Simulation summary

With Boltzmann equation in the hybrid HSE06, we obtain for HgCd4Te5 (I-4, tetragonal) (temperature: 300) an average lattice thermal conductivity at 300 K from the Boltzmann transport equation (HSE06) of 2.44 W m⁻¹ K⁻¹, a smallest principal value of the HSE06 BTE lattice thermal conductivity tensor at 300 K of 2.39 W m⁻¹ K⁻¹, a lattice thermal conductivity anisotropy ratio κ_max/κ_min at 300 K (BTE, HSE06) of 1.04, an average phonon linewidth as a percentage of frequency at 300 K from a BTE calculation at the HSE06 level of 3.29 % and a relative weight of the Wigner coherence term in κ_lat at 300 K (BTE with the HSE06 hybrid functional) of 4.06 %. Calculations on Sr4Ir6O19 (I23) with r²SCAN yield an elastic shear modulus of 37 GPa and a Young's modulus E of 100 GPa. With r²SCAN, we obtain for Sc3SbS2 (C2/c) a ρ_calc of 4.38 g/cm³, a formation energy ΔEcp relative to the most competing phases of 92 meV atom⁻¹, an energy of cohesion of 5.13 eV/atom and a total DOS at the Fermi energy of 0.51 per eV per atom. With r2SCAN+rVV10, we obtain for Hg2Ge2AsP3 (C2, monoclinic) a ΔEf of 0.00 eV/atom.